the silyl-transfer reaction ScCl3 + SiHCl3 → Sc(SiCl3)Cl2 + HCl in the gas phase was studied in collision-limit rate theory on CCSD(T)//ωB97X-D3(BJ) (remark: not checked against measurements; no saddle was found, and the real rate may be far lower; a second search found a slower path, over a saddle), where its upper bound on log10 k_HPL at 100 °C (k in cm³/molecule/s) equals -30.4, its upper bound on log10 k_HPL at 200 °C (k in cm³/molecule/s) equals -26.1, its upper bound on log10 k_HPL at 300 °C (k in cm³/molecule/s) equals -23.3 and its upper bound on log10 k_HPL at 400 °C (k in cm³/molecule/s) equals -21.3. Within collision-limit rate theory on ωB97M-V//ωB97X-D3(BJ), the protonolysis reaction GaF3(g) + CH3OH(g) → Ga(CH3O)F2(g) + HF(g) (remark: this method missed its lab check on rates; no saddle was found, and the real rate may be far lower; the pair may be trapped as a complex) is found to have an upper bound on log10 k_HPL at 100 °C (k in cm³/molecule/s) of -11.8, an upper bound on log10 k_HPL at 200 °C (k in cm³/molecule/s) of -11.3, an upper bound on log10 k_HPL at 300 °C (k in cm³/molecule/s) of -10.9 and an upper bound on log10 k_HPL at 400 °C (k in cm³/molecule/s) of -10.7. the bimolecular oxidative-addition reaction between Ni(CO)3(g) and SiH2Cl2(g) producing NiH(SiHCl2)(CO)3(g) was studied in collision-limit rate theory on CCSD(T)//ωB97X-D3(BJ) (remark: the same calculation in ωB97M-V missed its lab check on rates; no saddle was found, and the real rate may be far lower; may be far slower at low pressure; the bond is only partly broken in the product), where its upper bound on log10 k_HPL at 100 °C (k in cm³/molecule/s) equals -9.6, its upper bound on log10 k_HPL at 200 °C (k in cm³/molecule/s) equals -9.7, its upper bound on log10 k_HPL at 300 °C (k in cm³/molecule/s) equals -10.1 and its upper bound on log10 k_HPL at 400 °C (k in cm³/molecule/s) equals -10.6. the abstraction MoOCl4(g) + SiH3(g) → MoOCl3(g) + SiH3Cl(g) was studied in collision theory for hard spheres 5 Å across (remark: not checked against measurements; no saddle was found, and the real rate may be far lower; one step's saddle wasn't found in DFT), where its upper bound on log10 k_HPL at 100 °C (k in cm³/molecule/s) equals -9.4, its upper bound on log10 k_HPL at 200 °C (k in cm³/molecule/s) equals -9.3, its upper bound on log10 k_HPL at 300 °C (k in cm³/molecule/s) equals -9.3 and its upper bound on log10 k_HPL at 400 °C (k in cm³/molecule/s) equals -9.2. Within collision theory for hard spheres 5 Å across, the gas-phase reaction Si(CH3)3(OCH3) + Si(O)(OSiH3)2 → Si(CH3)3(OSi(OCH3)(OSiH3)2) (second reactant: a molecular model of a silanone, which is an Si=O; surface modeled: silica) (remark: not checked against measurements; no saddle was found, and the real rate may be far lower) is found to have an upper bound on log10 k_HPL at 100 °C (k in cm³/molecule/s) of -9.5, an upper bound on log10 k_HPL at 200 °C (k in cm³/molecule/s) of -9.5, an upper bound on log10 k_HPL at 300 °C (k in cm³/molecule/s) of -9.4 and an upper bound on log10 k_HPL at 400 °C (k in cm³/molecule/s) of -9.4. Within collision-limit rate theory on PW6B95-D3(BJ)//ωB97X-D3(BJ), the gas-phase protolysis Cu(acac)2 + CH3OH → Cu(CH3O)(acac) + Hacac (Hacac: acetylacetone (enol), acac: acetylacetonate) (remark: the same calculation in ωB97M-V missed its lab check on rates; no saddle was found, and the real rate may be far lower) is found to have an upper bound on log10 k_HPL at 100 °C (k in cm³/molecule/s) of -21.6, an upper bound on log10 k_HPL at 200 °C (k in cm³/molecule/s) of -18.5, an upper bound on log10 k_HPL at 300 °C (k in cm³/molecule/s) of -16.5 and an upper bound on log10 k_HPL at 400 °C (k in cm³/molecule/s) of -15.1. the gas-phase insertion Ga(CH3)3 + SiF2 → Ga(SiF2CH3)(CH3)2 was studied in collision theory for hard spheres 5 Å across (remark: not checked against measurements; no saddle was found, and the real rate may be far lower; may be far slower at low pressure), where its upper bound on log10 k_HPL at 100 °C (k in cm³/molecule/s) equals -9.5, its upper bound on log10 k_HPL at 200 °C (k in cm³/molecule/s) equals -9.4, its upper bound on log10 k_HPL at 300 °C (k in cm³/molecule/s) equals -9.4 and its upper bound on log10 k_HPL at 400 °C (k in cm³/molecule/s) equals -9.3. Within collision-limit rate theory on ωB97M-V//ωB97X-D3(BJ), gas-phase ligand exchange between Ga(CH3)3 and Al(CH3)2Cl to form Ga(CH3)2Cl and Al(CH3)3 (remark: not checked against measurements; no saddle was found, and the real rate may be far lower) is found to have an upper bound on log10 k_HPL at 100 °C (k in cm³/molecule/s) of -12.8, an upper bound on log10 k_HPL at 200 °C (k in cm³/molecule/s) of -12.1, an upper bound on log10 k_HPL at 300 °C (k in cm³/molecule/s) of -11.6 and an upper bound on log10 k_HPL at 400 °C (k in cm³/molecule/s) of -11.2. Within collision-limit rate theory on ωB97M-V//ωB97X-D3(BJ), the gas-phase protolysis CuCl + CH3CH(CH3)OH → Cu(CH3CH(CH3)O) + HCl (remark: this method missed its lab check on rates; no saddle was found, and the real rate may be far lower; the pair may be trapped as a complex) is found to have an upper bound on log10 k_HPL at 100 °C (k in cm³/molecule/s) of -27.3, an upper bound on log10 k_HPL at 200 °C (k in cm³/molecule/s) of -23.7, an upper bound on log10 k_HPL at 300 °C (k in cm³/molecule/s) of -21.3 and an upper bound on log10 k_HPL at 400 °C (k in cm³/molecule/s) of -19.6. the gas-phase protolysis ScBr3 + N2H4 → Sc(NH2NH)Br2 + HBr was studied in collision-limit rate theory on r²SCAN-D4//ωB97X-D3(BJ) (remark: the same calculation in ωB97M-V missed its lab check on rates; no saddle was found, and the real rate may be far lower; the pair may be trapped as a complex; a second search found a slower path, over a saddle), where its upper bound on log10 k_HPL at 100 °C (k in cm³/molecule/s) equals -12.5, its upper bound on log10 k_HPL at 200 °C (k in cm³/molecule/s) equals -11.8, its upper bound on log10 k_HPL at 300 °C (k in cm³/molecule/s) equals -11.4 and its upper bound on log10 k_HPL at 400 °C (k in cm³/molecule/s) equals -11.1. Within collision-limit rate theory on CCSD(T)//ωB97X-D3(BJ), gas-phase ligand exchange between RhH(CO)4 and AlCl3 to form RhCl(CO)4 and AlHCl2 (remark: not checked against measurements; no saddle was found, and the real rate may be far lower) is found to have an upper bound on log10 k_HPL at 100 °C (k in cm³/molecule/s) of -29.3, an upper bound on log10 k_HPL at 200 °C (k in cm³/molecule/s) of -25.0, an upper bound on log10 k_HPL at 300 °C (k in cm³/molecule/s) of -22.2 and an upper bound on log10 k_HPL at 400 °C (k in cm³/molecule/s) of -20.2. gas-phase ligand exchange between TiF4 and AlCl3 to form TiClF3 and AlCl2F was studied in collision-limit rate theory on PBE0-D3(BJ)//ωB97X-D3(BJ) (remark: not checked against measurements; no saddle was found, and the real rate may be far lower), where its upper bound on log10 k_HPL at 100 °C (k in cm³/molecule/s) equals -9.8, its upper bound on log10 k_HPL at 200 °C (k in cm³/molecule/s) equals -9.6, its upper bound on log10 k_HPL at 300 °C (k in cm³/molecule/s) equals -9.6 and its upper bound on log10 k_HPL at 400 °C (k in cm³/molecule/s) equals -9.5.